First-principles data

| crystal | system | method | remark | thermochemical threshold energy at 0 K [eV] |
|---|---|---|---|---|
| the gas-phase dissociative electron attachment e⁻ + SeEtF → SeF⁻ + C2H5 | - | PBE0-D3(BJ)//ωB97X-D3(BJ) | not checked against measurements | 0.48 |
| neutral F-loss channel leading to the loose ion–neutral complex [SnF3·THF]⁻ in gas-phase DEA to SnF4·THF | thf: tetrahydrofuran | r²SCAN-D4//ωB97X-D3(BJ) | not checked against measurements | 1.16 |
| gas-phase dissociative electron attachment e⁻ + ReO2Me → ReO2⁻ + CH3 | - | r²SCAN-D4//ωB97X-D3(BJ) | not checked against measurements | 1.00 |
| the gas-phase dissociative ionization e⁻ + Ti(OMe)4(OH2) → Ti(OMe)4 + H2O⁺ + 2 e⁻ | - | PBE0-D3(BJ)//ωB97X-D3(BJ) | not checked against measurements | 12.69 |
| loss of O⁻ from MnOF2 on gas-phase electron attachment to leave neutral MnF2 | - | CCSD(T)//ωB97X-D3(BJ) | not checked against measurements; some of this molecule's thresholds have a large triples correction; spin-contaminated | 1.24 |
| loss of O⁻ from MoO2Cl2 on gas-phase electron attachment to leave neutral MoOCl2 | - | B2GP-PLYP-D3(BJ)//ωB97X-D3(BJ) | not checked against measurements | 5.03 |
| gas-phase dissociative ionization e⁻ + MnCp2 → MnCp + Cp⁺ + 2 e⁻ | - | r²SCAN-D4//ωB97X-D3(BJ) | not checked against measurements; a ground state's spin is unsure | 11.11 |
| ionizing collision of an electron with a free BH2Br molecule producing BH2 + Br⁺ + 2e | - | CCSD(T)//ωB97X-D3(BJ) | not checked against measurements | 16.19 |
| gas-phase ion-pair formation e⁻ + BMe2(iPr) → BMe(iPr)⁺ + CH3⁻ + e⁻ | - | B2GP-PLYP-D3(BJ)//ωB97X-D3(BJ) | not checked against measurements | 10.18 |
| gas-phase ion-pair formation e⁻ + FeCp(NH2) → FeCp⁺ + NH2⁻ + e⁻ | - | B2GP-PLYP-D3(BJ)//ωB97X-D3(BJ) | not checked against measurements | 9.62 |
| gas-phase dissociative ionization e⁻ + AsH(iPr) → As(iPr)⁺ + H + 2 e⁻ | - | PBE0-D3(BJ)//ωB97X-D3(BJ) | not checked against measurements | 10.69 |
| the gas-phase dissociative ionization e⁻ + H2NCH2CH2NH2 → NH2CH2CH2NH⁺ (rearranged) + H + 2 e⁻ | parent molecule: ethylenediamine | ωB97M-V//ωB97X-D3(BJ) | - | 9.18 |
| gas-phase ion-pair formation e⁻ + NbCl4(NHMe) → NbCl3(NHMe)⁺ + Cl⁻ + e⁻ | - | B2GP-PLYP-D3(BJ)//ωB97X-D3(BJ) | not checked against measurements | 6.69 |
| gas-phase ion-pair formation e⁻ + SiBr(NMe2) → Si(NMe2)⁺ + Br⁻ + e⁻ | - | B2GP-PLYP-D3(BJ)//ωB97X-D3(BJ) | not checked against measurements | 6.89 |
| loss of Cl⁻ from TaF3Cl2 on gas-phase electron attachment to leave neutral TaF3Cl | - | B2GP-PLYP-D3(BJ)//ωB97X-D3(BJ) | not checked against measurements | 0.71 |
| the gas-phase dissociative ionization e⁻ + AlCl3(AsH3) → AlCl3⁺ + AsH3 + 2 e⁻ | - | r²SCAN-D4//ωB97X-D3(BJ) | not checked against measurements | 11.76 |
| gas-phase dissociative ionization e⁻ + Ir(C4H6) → Ir + 1,3-C4H6⁺ + 2 e⁻ | ligand: butadiene | ωB97M-V//ωB97X-D3(BJ) | not checked against measurements; unsure, as CCSD(T) disagrees; includes a large, rough spin-orbit shift | 10.76 |
| Cl⁻ + TiH3⁺ (rearranged) ion-pair channel of gas-phase TiH3Cl under electron impact | - | r²SCAN-D4//ωB97X-D3(BJ) | not checked against measurements | 8.32 |
| gas-phase dissociative electron attachment e⁻ + SeMe(SMe) → Se(SMe) + CH3⁻ | - | ωB97M-V//ωB97X-D3(BJ) | not checked against measurements | 2.25 |
| ionizing collision of an electron with a free HfHCl molecule producing HfH + Cl⁺ + 2e | - | B2GP-PLYP-D3(BJ)//ωB97X-D3(BJ) | not checked against measurements | 18.10 |
| loss of H⁻ from CHBrI2 on gas-phase electron attachment to leave neutral CBrI2 | - | B2GP-PLYP-D3(BJ)//ωB97X-D3(BJ) | not checked against measurements | 3.31 |
| gas-phase dissociative ionization e⁻ + LaCl2(SMe) → LaCl(SMe) + Cl⁺ + 2 e⁻ | - | B2GP-PLYP-D3(BJ)//ωB97X-D3(BJ) | not checked against measurements | 18.16 |
| gas-phase dissociative ionization e⁻ + ScMe → Sc⁺ + CH3 + 2 e⁻ | - | r²SCAN-D4//ωB97X-D3(BJ) | not checked against measurements; an electronic state is unsure | 8.58 |
| gas-phase dissociative ionization e⁻ + Mo(O)Et → MoO + C2H5⁺ + 2 e⁻ | - | CCSD(T)//ωB97X-D3(BJ) | not checked against measurements; some of this molecule's thresholds have a large triples correction | 10.83 |